{"compound": "CH2CNCH* + O* → CH2CNC* + OH* step on the (111) surface of Ir", "method": "harmonic transition-state theory on optB88-vdW//rev-vdW-DF2", "remark": "the same calculation in rev-vdW-DF2 missed its lab check on barriers", "log10 of the forward rate constant in s⁻¹ (200 °C, per site at unit coverages)": -2.3, "log10 of the forward rate constant in s⁻¹ (300 °C, per site at unit coverages)": 0.4, "log10 of the forward rate constant in s⁻¹ (400 °C, per site at unit coverages)": 2.3, "log10 of the backward rate constant in s⁻¹ (300 °C, per site at unit coverages)": 5.0}
{"compound": "reaction Ru(cymene)* → Ru(cyclo[C(CH(CH3)2)CHCHC(CH2)CHCH])* + H* on Ru(0001)", "system": "cymene: p-cymene", "method": "harmonic transition-state theory on r2SCAN+rVV10//rev-vdW-DF2", "remark": "the same calculation in rev-vdW-DF2 missed its lab check on barriers", "log10 of the forward rate constant in s⁻¹ (200 °C)": 5.0, "log10 of the forward rate constant in s⁻¹ (300 °C)": 6.4, "log10 of the forward rate constant in s⁻¹ (400 °C)": 7.3, "log10 of the backward rate constant in s⁻¹ (300 °C, per site at unit coverages)": -0.2}
{"compound": "decomposition of surface-bound CH3NHC to surface-bound CH3NC and hydrogen adatom on Rh(111)", "method": "harmonic transition-state theory on r2SCAN+rVV10//rev-vdW-DF2", "remark": "the same calculation in rev-vdW-DF2 missed its lab check on barriers; the slab's lower magnetic state isn't used", "log10 of the forward rate constant in s⁻¹ (200 °C)": 0.6, "log10 of the forward rate constant in s⁻¹ (300 °C)": 2.7, "log10 of the forward rate constant in s⁻¹ (400 °C)": 4.2, "log10 of the backward rate constant in s⁻¹ (300 °C, per site at unit coverages)": 3.4}
{"compound": "the reaction CH3CH2CH2* → CH3CHCH2* + H* on Mo(321)", "method": "harmonic transition-state theory on RPBE//rev-vdW-DF2", "log10 of the forward rate constant in s⁻¹ (200 °C)": 12.1, "log10 of the forward rate constant in s⁻¹ (300 °C)": 12.3, "log10 of the forward rate constant in s⁻¹ (400 °C)": 12.4, "log10 of the backward rate constant in s⁻¹ (300 °C, per site at unit coverages)": 9.3}
{"compound": "dissociation of adsorbed AlHCl into adsorbed AlH and Cl on the Al/Co-terminated CoAl(110) surface", "method": "harmonic transition-state theory on rev-vdW-DF2", "remark": "this method missed its lab check on barriers", "log10 of the forward rate constant in s⁻¹ (200 °C)": 1.8, "log10 of the forward rate constant in s⁻¹ (300 °C)": 3.6, "log10 of the forward rate constant in s⁻¹ (400 °C)": 4.9, "log10 of the backward rate constant in s⁻¹ (300 °C, per site at unit coverages)": 9.3}